Computed values

[ωB97M-V//r2SCAN+rVV10] Si(100)-(2×1), with one Cl on each dimer atom, etch step (*Si)2SiCl2 + Cl2(g) → (*Si)SiCl3 + *SiCl (Cl2 breaking the Si-Si back bond; once the site has reacted with 1 Cl2), 1.18 nm² cell (remark: not checked against measurements; includes the strain of a crowded layer): adsorption energy before reaction (negative if bound) = -0.21 eV, reaction energy (from the separated reactants to the product) = -2.90 eV